First-principles data

crystal, space group, case, functional, remark, result
ordered Sn₀.₅Si₀.₅O₂, "R3m, #160", -, HSE12s, "doubtful: the cells may differ in a second way, such as a distortion that only some of them made, so their differences needn't come from the stated change", calculated band gap 5.01 eV
Ir2Co5, R-3m, +2.25% biaxial strain in the (0001) plane, PBEsol+DMFT, -, largest lasting moment of a d shell in the paramagnet 0.907 μB; largest instantaneous moment of a d shell 1.661 μB; mass enhancement of the quasiparticles 2.130
Y₃ZrO, "Pm3̄m, #221", -, r2SCAN, -, formation energy -1.18 eV/atom
Ta₅RuGe₂, "P4̄m2, #115", -, HSE06, -, calculated band gap 0.00 eV
In₄Al₃P₄As₃, "R3m, #160", at 1.5 GPa, r2SCAN, -, hole mass (harmonic mean over directions) 0.287 m_e
SnPtS₄, "P3m1, #156", -1% biaxial strain in the (0001) plane, r²SCAN+rVV10, -, "hole mass (harmonic mean over directions) 1.443 m_e; energy relative to the unstrained cell 2.726 meV/atom; mean in-plane stress, positive in tension -2.032 GPa"
AlTeF, "P1̄, #2", -, vdW-DF2, -, calculated band gap 1.85 eV
Sn₂Te, "P6₃/mmc, #194", -, r²SCAN+SOC, doubtful, density of states within about 0.2 eV of the Fermi level 0.582 states/eV per atom
InGa₂B₃As₆, "P3m1, #156", -, AM05, -, calculated band gap 0.00 eV
HfPd2Se6, C2/m, -, r²SCAN+rVV10, -, volume 23.2 Å³/atom
Ta₃WS₆, "R3, #146", -, PET-OMat-S (machine-learned potential), -, volume 17.8 Å³/atom
Ni2AuTe6, P-31m, -, LDA, -, formation energy -0.22 eV/atom
Li₂SiS₃, "Cmc2₁, #36", -, HSE06, -, calculated smallest direct gap 4.406 eV
MgZn₆Te₇, "R3m, #160", +0.75% biaxial strain in the (11-20) plane, r2SCAN, -, "hole mass (harmonic mean over directions) 0.285 m_e; energy relative to the unstrained cell 0.835 meV/atom; mean in-plane stress, positive in tension 0.693 GPa"
Ti₂Ta₅, "R3̄m, #166", -, EAM (force field), -, volume 17.9 Å³/atom
Cd₃In₂Al, "Cmmm, #65", "-3.6% biaxial strain in the (001) plane, other dimensions held", r2SCAN, -, mean distance to the nearest neighbour 2.910 Å; shortest distance from In to its first shell of neighbours 3.044 Å; longest distance from In to its first shell of neighbours 3.573 Å